Computed values

Q: What does PBEsol give for TaSiC2 in P3m1, no. 156?
A: The atomic volume is 12.2 Å^3/atom.

Q: What does r2SCAN give for VPd6Au2 in C2/m, no. 12 ([001]–[010] shear strain: +1.5%)?
A: The density of states within about 0.2 eV of the Fermi energy is 0.797 states/eV per atom, the spin polarisation near the Fermi level is 33.72 %, the largest local magnetic moment (spin contribution) is 1.910 μB, the energy difference ΔE with respect to the unstrained lattice is 0.872 meV/atom and the shear stress is 1.210 GPa.

Task: estimate the vdW-DF-C09 result for MnPSe4 in C2/m, no. 12.
Answer: net magnetic moment μ 0.36 μB per atom

Task: estimate the HSE06 result for Nb5Mo4 in P-3m1, no. 164.
Answer: formation energy from the elements -0.14 eV/atom

Q: What does PBEsol give for HfFe4Zr in F-43m, no. 216 (+2% axial strain in the [001] direction)?
A: The density of states within about 0.2 eV of the Fermi energy is 0.857 states/eV per atom, the spin polarisation near the Fermi level is -15.20 %, the largest local magnetic moment (spin contribution) is 1.710 μB, the magnetocrystalline anisotropy energy (positive for an easy axis) is 0.011 meV/atom, the Ku is 0.131 MJ/m³ and the orbital magnetic moment of the most magnetic element is 0.049 μB.

Q: What does PBEsol give for Ti2Pd3NiGe3 in Amm2, no. 38 ((001) biaxial strain, ε = -1.5%)?
A: The computed VBM–CBM gap is 0.00 eV.

Q: What does rVV10 give for C4H9NO2Te in P-1?
A: The formation energy from the elements is -0.37 eV/atom.

Task: estimate the r2SCAN+SOC result for SrCu2GeSb2 in P-3m1, no. 164 ((0001) biaxial strain, ε = -1%).
Answer: atomic volume 22.6 Å^3/atom

Q: What does EAM (force field) give for TaCo2 in Fd-3m, no. 227 (-4.5% axial strain in the [111] direction)?
A: The energy difference ΔE with respect to the unstrained lattice is 19.05 meV/atom and the uniaxial stress (tension positive) is -10.42 GPa.

Q: What does PBEsol+D3 give for BaLiBi in P63/mmc, no. 194?
A: The electron effective mass m* is 0.30 m_e.

Q: What does r2SCAN+D3(BJ) give for OsP6O12 in R-3?
A: The formation energy from the elements is -1.52 eV/atom.

Q: What does PBEsol give for SrMg3SnN4 in Cm, no. 8?
A: The electron effective mass m* is 0.17 m_e.

Task: estimate the MACE-MPA-0 (machine-learned potential) result for Pt2GeSi2 in P63/mmc, no. 194.
Answer: shear modulus (VRH average) 41.04 GPa, E_VRH 113.2 GPa, elastic modulus C11 188.2 GPa, elastic modulus C12 135.7 GPa, elastic modulus C13 121.4 GPa and elastic modulus C33 290.6 GPa

Task: estimate the r2SCAN result for Cd6TiO8 in Fm-3m, no. 225 (P = 6 GPa).
Answer: electron effective mass m* 0.23 m_e

Task: estimate the r2SCAN result for In4NAs3 in P3m1, no. 156.
Answer: density of states within about 0.2 eV of the Fermi energy 0.076 states/eV per atom

Q: What does r2SCAN+D3(BJ)-ATM+SOC give for Ba3Sr3Ir3Al2Ga in Cm, no. 8 (+0.8% axial strain in the [010] direction)?
A: The density of states within about 0.4 eV of the Fermi energy is 0.766 states/eV per atom.

Q: What does rVV10 give for C4Te6 in P21/c (at 8 GPa)?
A: The computed VBM–CBM gap is 0.00 eV.

Task: estimate the r2SCAN result for barium dititanate (BaTi2O5) in Pnma, no. 62 (+1.5% biaxial (100) strain at constant perpendicular cell length).
Answer: mh* (harmonic average over directions) 7.842 m_e, energy difference ΔE with respect to the unstrained lattice 5.163 meV/atom and mean in-plane stress σ∥ (positive = tensile) 4.320 GPa

Q: What does PBEsol give for BaCuBiS3 in P21/m, no. 11 (+0.75% axial strain in the [010] direction)?
A: The electron effective mass m* is 0.39 m_e.

Task: estimate the r2SCAN+D3(BJ) result for Lu2CCl2 in R-3m (at 1 GPa).
Answer: atomic volume 19.7 Å^3/atom

Task: estimate the TASK result for sulphur (S) in Cmme, no. 67 (remark: doubtful).
Answer: electron effective mass m* 0.57 m_e

Task: estimate the r2SCAN result for HfMgTi2P2 in I4mm, no. 107 (remark: doubtful: the average over energy may be far from the value at the Fermi level itself, and can even change the other way).
Answer: density of states within about 0.2 eV of the Fermi energy 0.841 states/eV per atom

Q: What does PET-OMAD-S (machine-learned potential) give for TiW3S6Se2 in R-3m, no. 166?
A: The atomic volume is 17.8 Å^3/atom.

Q: What does PBEsol give for K3MnCl5 in I4/mcm, no. 140 (FM ordering)?
A: The computed VBM–CBM gap is 2.54 eV.